O/Rh(111) at -2% strain was studied in BEEF-vdW (Quantum ESPRESSO), where its O adsorption energy at 1/4 ML coverage equals -1.70 eV, its adsorption energy of oxygen on increasing the coverage from 1/4 to 1/2 ML equals -1.12 eV, its work function change at 1/4 ML equals 0.74 eV and its ω⊥ of adsorbed O at θ = 1/4 ML equals 481 1/cm.
Within PET-MAD (a learned potential, unrelaxed), Se for Si in the film (site 10, with 5 Ti and 4 Si as neighbours) at a contact of amorphous Ti0.50Si0.50 on Si, sample 24 is found to have a segregation energy relative to the bulk of -0.835 eV.
a (11-21) grain boundary in Ru with C in hole 1 and C in hole 2 was studied in PET-MAD (a learned potential), where its ΔE_seg per defect equals -0.11 eV, its grain boundary excess energy equals 0.512 J/m2 and its grain boundary excess volume equals 0.545 angstrom.
Within r²SCAN, a Σ = 5 (310) boundary in rhodium containing oxygen in interstitial void 1 is found to have a grain boundary excess volume of 0.580 angstrom and an area-specific resistance of 0.4654 fΩ m².
the Cu Σ19(116) GB with one C atom in interstitial position 1 and another replacing Cu at the open site was studied in PET-MAD (a learned potential, grain ang: 18, relaxed ang: 14), where its ΔE_seg per defect equals -1.17 eV, its grain boundary excess energy equals -0.166 J/m2 and its grain boundary excess volume equals 0.577 angstrom.
S_Si in layer 2 of the a-Ti0.50(Si,Ge)0.50/Si0.5Ge0.5 contact (wide sample 1, site 6, coordination: 1 Ti, 3 Ge, 1 Si) was studied in PET-MAD (a learned potential, unrelaxed), where its segregation energy relative to the bulk equals -1.07 eV.
Within LDA (CP2K, unrelaxed, minimal basis, transmission mesh ang: 130), a Σ = 17 (410) CSL boundary in copper whose large-volume site is occupied by a substitutional sulfur impurity is found to have an area-specific resistance of 0.5545 fΩ m².
an atom of sulfur moving across linkage 29 (Si²⁺-O-Si⁴⁺, bond angle of 171 degrees) in model A of the interface between Si(001) and SiO2 was studied in r²SCAN (VASP, relaxed), where its hop reaction energy (EFS − EIS) equals 0.338 eV and its Em equals 0.698 eV.
Within PET-MAD (a learned potential), a (11-23) grain boundary in Ru with S in hole 2 and S for its roomy atom is found to have a ΔE_seg per defect of -1.42 eV, a grain boundary excess energy of -0.0198 J/m2 and a grain boundary excess volume of 1.09 angstrom.
Within kinetic Monte Carlo on the mean of r²SCAN and BEEF-vdW, oxygen adsorbed on Mo(110) after dosing 1 L O2 at 450 K is found to have an atomic oxygen coverage Θ of 0.095 ML.
Within a tunnelling model on r²SCAN (VASP, relaxed), In for Si in the film (site 8, with 6 Ti and 2 Si as neighbours) at a contact of amorphous Ti0.50(Si,Ge)0.50 on Si0.5Ge0.5, sample 4 is found to have a log10(contact resistivity in ohm-cm²) of -9.03.
oxygen on a monolayer of Co on Cu(111) was studied in r²SCAN (our DFT code, four layers), where its O adsorption energy at 1/4 ML coverage equals -3.21 eV, its work function change at 1/4 ML equals -0.028 eV and its ω⊥ of adsorbed O at θ = 1/4 ML equals 479 1/cm.
antimony replacing silicon at site 2 (surrounded by 1 Ni and 3 Si) in atomic plane 1 of sample 3 of an amorphous Ni0.50Si0.50 contact on silicon was studied in PET-MAD (a learned potential, unrelaxed), where its segregation energy relative to the bulk equals -0.536 eV.
Within PET-MAD (a learned potential), a (20-23) grain boundary in Ru with O in hole 1 and O in hole 2 and C in hole 3 and O for its tight atom is found to have a ΔE_seg per defect of -1.30 eV, a grain boundary excess energy of -1.25 J/m2 and a grain boundary excess volume of 1.08 angstrom.
O2 on an Au(111)-supported Pt monolayer precovered with 1/4 ML of oxygen was studied in HSE06 (VASP), where its energy barrier for O2 dissociation equals 1.5 eV, its E_ads(O2, dissociative) equals -1.30 eV and its electron work function prior to the arrival of O2 equals 5.83 eV.
Within r²SCAN (our DFT code, free layers: 2, k points: 12, layers: 4), O/Ru(0001) at +7% strain is found to have an O adsorption energy at 1/4 ML coverage of -3.34 eV and an ω⊥ of adsorbed O at θ = 1/4 ML of 423 1/cm.
the tin jump along Si(IV)-O-Si(IV) linkage 29 (bond angle 133°) in model G of amorphous SiO2 strained by +8.0% was studied in PET-MAD (a learned potential), where its hop reaction energy (EFS − EIS) equals 0.232 eV and its Em equals 0.609 eV.
Within r²SCAN (VASP, on a learned potential's structure, mesh ang: 27), the Cu Σ5(100) twist boundary with V_Cu at the loose site is found to have a ΔE_seg per defect of -0.687 eV and a grain boundary excess energy of 1.11 J/m2.
Within r²SCAN, a Σ = 5 (310) boundary in molybdenum containing phosphorus in interstitial void 1 is found to have a ΔE_seg per defect of -2.41 eV, a grain boundary excess volume of 0.761 angstrom and an area-specific resistance of 1.195 fΩ m².
oxygen on Ni(111) at +4.85% strain was studied in the mean of r²SCAN and BEEF-vdW, where its O adsorption energy at 1/4 ML coverage equals -2.58 eV, its adsorption energy of oxygen on increasing the coverage from 1/4 to 1/2 ML equals -1.82 eV, its adsorption energy of oxygen on increasing the coverage from 1/2 to 1 ML equals -0.476 eV, its ω⊥ of adsorbed O at θ = 1/4 ML equals 443 1/cm and its energy change on swapping the surface and subsurface layers under oxygen equals 0.00 eV atom⁻¹.
Within HSE06 (VASP, on relaxed structures, force limit: 0.02), Pb hopping along O-Ge(for Si⁴⁺)-O at a Si(110)/SiO2 interface, model D (around 32: Si-O-Si 158° and 128°) is found to have a ΔEf referenced to the same atom in the Si crystal of 1.48 eV and an Em of 0.226 eV.
Within OrbMol (a learned potential, on PBE0 structures), a single molecule of H2(H3C)Si-OSiF3 is found to have a silicon–oxygen bond energy of 6.049 eV and a ΔE_rxn with atomic F of -0.369 eV.
Si hopping along Si³⁺-O-Si⁴⁺ at a Si(110)/SiO2 interface, model C (across 33: Si-O-Si 156°) was studied in HSE, where its ΔEf referenced to the same atom in the Si crystal equals 3.77 eV and its Em equals 2.10 eV.
the O adlayer formed by exposing a monolayer of Ru on Pt(111) to 300 langmuir of O2 at 450 K was studied in kinetic Monte Carlo on r²SCAN (VASP), where its atomic oxygen coverage Θ equals 0.84 ML.